Crystal  Space group  System  Theory  Remark  Result  measured
HP2-SiS<sub>2</sub>  -  Fe replacing Si (site 2 of 3), 1-in-12 replacement  PBEsol  -  substitution energy 2.25 eV  -
RhMn<sub>3</sub>Te<sub>8</sub>  -  neutral vacant Mn site in a sheet, 36 atoms/cell  HISS  doubtful: this k-mesh is coarse for a metal  work function 5.12 eV  -
Nb<sub>2</sub>CuSi<sub>2</sub>  Immm  -  PBEsol  -  average volume per atom 14.3 Å³/atom  -
Ta<sub>8</sub>Nb<sub>5</sub>  P-1  (1 0 0) surface, film 15.7 angstroms in thickness  HSE06  -  calculated bandgap energy 0.00 eV  -
Nb<sub>2</sub>V<sub>3</sub>Ru<sub>3</sub>  Cmmm  -  MS-PBEl  doubtful: it includes the strain energy of another functional's geometry  formation energy per atom -0.30 eV atom⁻¹  -
Rh<sub>2</sub>CuAl<sub>3</sub>  P4/mmm  (1 1 0) surface, film 8.3 angstroms in thickness  HISS  -  N(E) within ~0.2 eV of E<sub>F</sub> 0.347 states/eV per atom  -
NaMoTl<sub>2</sub>F<sub>6</sub>  Fm-3m  In replacing Tl, 1-in-6 replacement  DD-r²SCANH  -  calculated largest E<sub>g</sub> near the Fermi energy 4.659 eV; calculated energy gap between occupied and unoccupied states 4.659 eV; M<sub>tot</sub> per cell 9 Bohr magnetons; maximum site-projected spin moment 2.020 Bohr magnetons  -
CaZnAs  C2/m  (0 1 0) surface, film 10.5 angstroms in thickness  HSE06  -  calculated E<sub>g</sub> (direct) 1.082 eV  -
Ir<sub>2</sub>RhCo<sub>3</sub>  P3m1  (11-20) surface, film 3.9 angstroms in thickness  vdW-DF-C09  -  magnetization M 0.87 μB per atom  -
CoPd<sub>2</sub>  Immm  (0 0 1) surface, film 16.2 angstroms in thickness  PBEsol  -  N(E) within ~0.2 eV of E<sub>F</sub> 1.071 states/eV per atom; spin polarisation near the Fermi level -71.97 %; maximum site-projected spin moment 2.064 Bohr magnetons  -
PdS  P4<sub>2</sub>/mmc  (1 0 1) surface, film 12.1 angstroms in thickness  PBEsol  doubtful: the gap is so narrow that the bands may be crossed or inverted  calculated E<sub>g</sub> (direct) 0.140 eV  bulk PdS (P42/m): band gap 1.6 eV
InSb  P3m1  Mn replacing In, 1-in-18 replacement  r²SCAN  -  lattice parameter along the a axis 4.603 angstrom; c lattice constant 7.601 angstrom; ⟨d<sub>NN</sub>⟩ (dopant site, 4-fold coordination) 2.720 angstrom; relative change in mean atomic volume -0.982 %  -
HfCoGe  Pnma  (0 0 1) surface, film 10.7 angstroms in thickness  LDA  doubtful: it includes the strain energy of another functional's geometry  surface energy γ 2.82 J/m^2  -
ZrNiB<sub>4</sub>  Cmmm  (0 1 0) surface, film 9.1 angstroms in thickness  PBEsol  -  surface energy γ 2.90 J/m^2  -
akimotoite (MgSiO<sub>3</sub>)  R-3  Ga replacing Si, 1-in-8 replacement  r²SCAN  -  substitution energy 5.21 eV  -
Cs3ZnH5  I4/mcm  B substituting for Zn, 1 in 4  LDA  doubtful: it includes the strain energy of another functional's geometry  substitution energy 0.57 eV  -